When the ligand transfer F* + AlCl(CH3)2 → CH3* + AlFCl(CH3), which hands CH3 to a top Al atom (originally bonded to 3 O and 3 F; already with 1 CH3 in place of as many F) on fluorinated alpha-Al2O3(0001), 15.3 F/nm² (1.37 nm² cell) is calculated with rev-vdW-DF2//r2SCAN+rVV10 (remark: r2SCAN+rVV10 missed its lab check on barriers; a lower path may exist; a surface atom is also pulled from its site; other bonds change too; the product has a lower form), the effective barrier including desorption, defined as the largest rise from any state to a later state is 1.85 eV. When the aqueous equilibrium [Co(C2H3O2)(H2O)5]²⁺ ⇌ [Co(C2H3O2)(OH)(H2O)4]⁺ + H⁺ (ligand, in any protonation state: acetate) is calculated with ωB97M-V/SMD//B3LYP-D4 with no outer waters and a literature proton hydration energy (remark: this method missed its lab check; the method's mean absolute error on like measurements is 4.1 log units), the pK_a at 25 °C is -2.9 and the standard free energy of reaction (ΔG°_r, 25 °C) is -16.5 kJ mol⁻¹. When a defect pair of a Cl dopant on an O site and a Mg dopant on a Zr site (Cl_O–Mg_Zr) in monoclinic zirconia (charge 0, spin 1/2, on the O site with 3 Zr at a mean 2.09 Å, about C1 symmetry, nucleus: Zr with 7 O at 2.09 to 2.21 Å and 1 Cl at 3.26 Å, 2.14 Å from the atom with the most spin) is calculated with r2SCAN on HSE06 geometries (remark: this charge is never the stable one; the isotropic part lacks core polarization; in a test radical the isotropic part was over 25% off the all-electron value), the ⁹¹Zr dipolar hyperfine term T (A∥ = a_iso + 2T) is -0.58 MHz. When the etch step PF3(g) → F (on 1 Si) + PF2 (on 1 N and 1 Si) (PF3 breaking its P-F bond) on bare β-Si3N4(0001) (1.50 nm² cell) is calculated with r2SCAN+rVV10 (remark: the path starts from an adduct; the saddle covers only a later part of the step; the surface is metastable, as it has a lower form), the ZPE correction to the activation energy from the adsorbed state is 0.00 eV. We ran ωB97M-V/SMD//B3LYP-D4 on the aqueous Si-Si cleavage reaction between HF and the SiF3-Si(OH)3 cluster model of silicon (3 further explicit waters, etchant at 1 mol/L, associative path) (remark: this method missed its lab check) and found that its electronic energy of the reactant complex relative to the isolated reactants is -40.1 kJ mol⁻¹, its electronic energy of the first transition state relative to the separated reactants (Si-F forms, Si-O forms and H transfer) is -13.4 kJ/mol, its electronic energy ΔE of the first intermediate (an adduct) with the separated reactants as zero is -42.9 kJ mol⁻¹, its second-TS electronic energy referenced to the separated reactants, Si-Si breaks and H transfer is 8.7 kJ mol⁻¹, its electronic energy of IM2 (bond cleaved, new group attached to the centre) with respect to the isolated reactants is -8.5 kJ mol⁻¹ and its ΔE(TS3, H transfer) relative to isolated reactants is 2.2 kJ mol⁻¹. When adsorbed CH3CH2OH on Ru(0001) with preadsorbed CH2CHCH2 at 2.9 per nm² (1.02 nm² cell) is calculated with rev-vdW-DF2, the max. C-H bond length (adsorbate) is 1.11 angstrom, the C–C bond length in the adsorbate is 1.51 angstrom, the adsorbate C–O bond length is 1.45 angstrom and the adsorbate O–H bond length is 0.99 angstrom. We ran rev-vdW-DF2 on the reaction AlH3(N(CH3)3)* → AlH2(N(CH3)3)* + H* on Al-terminated γ-TiAl(110) precovered with 7.3 Br per nm² (1.37 nm² cell) (remark: the layer has a lower arrangement that the search missed; the surface itself rearranges; counts from the reactant's rearranged layer; the top may be too high, as its layer is in a higher form than the reactant's; may include a further rebuilding of the surface) and found that its d_TS(Al-H), breaking bond is 2.17 angstrom, its imaginary frequency of the transition state (magnitude, rigid slab) is 357 cm^-1, its net atomic Bader charges summed over the adsorbate in the transition state is -0.08 e and its zero-point energy correction to the forward activation energy is -0.06 eV. When polar Pca2₁ ZrO2 containing La on 6.25% of cation sites together with compensating O-site vacancies on 1.56% of O sites (clamped to the polar phase's (111) plane at -3% biaxial strain, in its own lowest orientation, one quasi-random Zr30La2O63 cell) is calculated with r2SCAN+rVV10, the average Bader charge of La is 2.14 e, the average Bader charge of Zr is 2.68 e and the average Bader charge of O is -1.34 e. We ran r2SCAN+rVV10 on the reaction 1/2 F2(g) → F(surface) on Ir(111) precovered with 0.25 ML O at fcc hollow sites in a (2×2) arrangement, plus 7.9 adsorbed F per nm² (1.02 nm² cell) (remark: this method missed its lab check; a rebuilt layer, which a real surface needn't reach) and found that its mean ΔE_rxn from zero up to this coverage is -2.43 eV and its mean energy change of the reaction on going from 3.9 nm⁻² to this coverage is -2.14 eV. When the gas-phase dissociative ionization e⁻ + Te(NH2)(NEt2) → Te(NH2) + NEt2⁺ (rearranged) + 2 e⁻ is calculated with B2GP-PLYP-D3(BJ)//ωB97X-D3(BJ) (remark: not checked against measurements), the minimum energy thermochemically required for the reaction at 0 K is 6.91 eV. When gaseous Al(O2CH) (name: (formato)aluminium) is calculated with binary-encounter-Bethe (BEB) theory on G0W0 levels//ωB97X-D3(BJ) (remark: not checked against measurements), the total electron impact ionisation cross-section at 10 eV is 0.354 Å², the total electron impact ionisation cross-section at 12 eV is 0.854 Å², the total electron impact ionisation cross-section at 15 eV is 1.79 Å², the total electron impact ionisation cross-section at 20 eV is 3.42 Å², the total electron impact ionisation cross-section at 30 eV is 5.78 Å² and the total electron impact ionisation cross-section at 50 eV is 7.71 Å². When Ge on Al's site next to Si on Al's site in wurtzite AlN (P63mc) (charge 0, atom: Ge with 3 N at 2.00 to 2.02 Å, part of the defect) is calculated with r2SCAN ΔSCF (remark: such values missed their lab check), the Ge 2p BE shift referenced to the germanium-on-aluminum defect with charge +1 is -2.23 eV, the initial-state contribution to the Ge 2p core-level shift relative to substitutional Ge on the Al site in charge state +1 is -2.03 eV and the final-state relaxation contribution to the Ge 2p BE shift (reference: Ge on the Al sublattice at charge +1) is -0.20 eV. We ran harmonic transition-state theory on r2SCAN+rVV10//rev-vdW-DF2 on the reaction NiCp(NO)* + O* → Ni(NO)* + cyclo[CH(O)CHCHCHCH]* on Ni(111) (remark: the same calculation in rev-vdW-DF2 missed its lab check on barriers; a ligand is bound by another atom than usual; the barrier may be too low, as DFT didn't follow the whole path; only an estimate, as no saddle converged) and found that its log10 of the backward rate constant in site⁻¹ s⁻¹ at 300 °C and unit coverages is 4.3. When the gas-phase ligand exchange AlH(CH3)2 + Si(CH3)3(N(CH3)2) → AlH(N(CH3)2)(CH3) + Si(CH3)4 is calculated with r2SCAN-D4//ωB97X-D3(BJ) (remark: not checked against measurements), the enthalpy change from reactants to products at 298 K is -46.9 kJ mol⁻¹. When a C atom (bonded to 3 Si at 1.79 to 1.80 Å; 2.1 Å from the defect's centre; 3.6 Å into the 4H-SiC from the interface) at a Si vacancy (charge -2; spin moment 2 μB; 5.3 Å into the 4H-SiC from the interface) in a stack of SiO2/4H-SiC(11-20) stack is calculated with HSE06 ΔSCF (remark: atoms' shifts narrowly missed their lab check; one small model of the interface; the mean of any spin-split line), the C 1s binding energy shift with respect to the same atom without the defect is -2.71 eV. When an extra Be atom in amorphous W2C (relaxed from the largest voids, mean over sites) is calculated with r²SCAN (remark: a learned potential made the glass), the magnetic moment of Be at rest is 0 Bohr magnetons and the equilibrium distance between Be and the closest atom is 1.84 angstrom. When Ni(CH2CHCH2)Cp adsorbed on Ni-terminated δ-Ni2Si(100) (axes b < a < c) precovered with 13.4 Si per nm² (1.05 nm² cell) is calculated with rev-vdW-DF2, the net Bader charge of the adsorbate is -0.65 e, the work function shift upon adsorption is -0.91 eV and the highest unscaled harmonic adsorbate frequency ω_max is 3152 cm^-1. We ran HSE06 on a vacancy on the Ga site near the interface of SiO2 on both polar surfaces of Al0.25Ga0.75N (1.2 Å into the Al0.25Ga0.75N from interface 2, the N face, (000-1), of Al0.25Ga0.75N against SiO2, at a site bonded to 4 N) (remark: one site in one model; the defect moves or rebonds away from this site; this method missed its lab check) and found that its 14N isotropic hyperfine interaction at the main spin-bearing atom, charge state +4 is 26.0 MHz. When an In atom (with a share of the trapped electrons; neighbours O at 2.12, 2.16, 2.30 and 2.32 Å; nearest metal Ga at 2.66 Å; 1.63 Å from the defect) at an O vacancy holding one H (charge -1; as H on metal; the missing O was bonded to 1 In, 1 Ga and 2 Zn; nearest metals In at 1.6 Å, Ga at 1.6 Å, Zn at 2.5 Å, Ga at 2.9 Å and Zn at 2.9 Å) in amorphous In-Ga-Zn oxide (In:Ga:Zn = 1:1:2) is calculated with r2SCAN ΔSCF (remark: not checked against measurements; a learned potential made the glass; metals trap two of the electrons, and in HSE06 such forms are almost never as stable as charge +1; without the cell's charged background, about 0.2 eV higher per unit of positive charge), the In 3d BE shift vs. mean In BE of the defect-free film is -0.41 eV. We ran TASK on r2SCAN+rVV10 geometries on a zero-bias junction of FE Hf0.5Zr0.5O2(001) (Pca2_1) with O-terminated RuO2(100) on both sides (8 cation planes thick, ordered alloy, rutile RuO2 strained to fit the film, abrupt single-domain model, polarization counted from cubic fluorite, with 1/2 O added for each outermost cation at its top interface) (remark: not checked against measurements; sensitive to spin; such voltages were far off in lab checks, mostly with the wrong sign) and found that its built-in potential at zero displacement field (top minus bottom electron barrier) is 1.59 V. We ran rev-vdW-DF2 on CHCHC(CC)CC adsorbed on Al/Ru-terminated RuAl(110) and found that its closest C(ads)–Ru(surf) contact is 2.01 angstrom, its closest C(ads)–Al(surf) contact is 2.06 angstrom, its d_max(C-C) within the adsorbate is 1.49 angstrom and its max. C-H bond length (adsorbate) is 1.11 angstrom. When one Ar atom in glassy ZrSiO4 (at one cell's bottleneck, in a ring of 3 Zr, 3 Si and 6 O atoms, centred 0.77 Å from the nearest atom of the undisturbed glass, closest contact Ar to O 2.54 Å) is calculated with r2SCAN+rVV10 (remark: a learned potential made the glass; bonds of the glass change), the diffusion jump length λ is 6.0 angstrom, the net displacement of the most displaced host atom in the barrier-crossing event is 0.7 angstrom, the single-hop migration barrier from the shallower site (coarser settings) is 2.88 eV and the single-hop migration barrier from the deeper site (coarser settings) is 3.02 eV. When Ba on Zr's site in HfZrO4 (P21) (an ordered alloy) is calculated with r2SCAN with HSE06 band edges (remark: a further charge may be stable), the maximum stable charge state, q_max is 0.00 e and the minimum stable charge state is -2 e. When a defect pair of a Sn dopant on a Ga site and the H interstitial (Sn_Ga–H_i) in wurtzite gallium nitride (No. 186) (in its lowest form at each charge) is calculated with HSE06 (remark: not checked against measurements), the relaxation volume in charge state 0 is 9.4 Å^3, the strain derivative of the formation energy in charge state 0 under tensile biaxial strain in the (001) plane is -150 meV/%, the strain sensitivity of the defect formation energy under [100] uniaxial tensile stress, signed minimum over orientations (q = 0) is -59 meV/% and the maximum ∂E_form/∂ε over orientations, uniaxial tension along [100] with lateral relaxation, charge state 0 is -47 meV/%.